monoclinic intermetallic TiMo7 in C2/m, #12 | DFT-PBEsol | density of states within about 0.2 eV of the Fermi energy: 0.505 states/eV per atom
orthorhombic intermetallic NiAl2 in Cmcm, #63 | LAK | density of states within about 0.2 eV of the Fermi energy: 0.379 states/eV per atom
tetragonal intermetallic CoAgAl2 in P4/mmm, #123, +1% uniaxial deformation along [001] | DFT-r2SCAN | density of states within about 0.2 eV of the Fermi energy: 0.229 states/eV per atom | ⟨vF⟩: 8.593 10⁵ m/s | spin polarization near the Fermi level: 20.73 % | maximum spin magnetic moment on a single atom: 0.753 μ_B
rhombohedral Ta3W2C5 (tantalum tungsten carbide) in R-3m, #166, (0001) plane strained biaxially by +1.5% | DFT-PBEsol (remark: doubtful) | density of states within about 0.2 eV of the Fermi energy: 0.350 states/eV per atom
orthorhombic ordered NiGe0.5Si0.5 in Pmc2_1, #26, -1.5% biaxial strain in (100), no Poisson relaxation | RPBE | density of states within about 0.2 eV of the Fermi energy: 0.284 states/eV per atom
orthorhombic CoNiGe2 (cobalt nickel germanide) in Pmm2, #25 | DFT-PBE | density of states within about 0.2 eV of the Fermi energy: 0.469 states/eV per atom | ⟨vF⟩: 3.329 10⁵ m/s | spin polarization near the Fermi level: -45.88 % | maximum spin magnetic moment on a single atom: 0.461 μ_B
cubic cobalt monosilicide in F-43m, #216 | DFT-PBE | density of states within about 0.2 eV of the Fermi energy: 0.514 states/eV per atom | energy relative to the P213 phase: 981.5 meV per atom
monoclinic CoPt2NiSi4 (cobalt platinum nickel silicide) in Pm, #6, external pressure of 3 GPa | rev-vdW-DF2 | density of states within about 0.2 eV of the Fermi energy: 0.293 states/eV per atom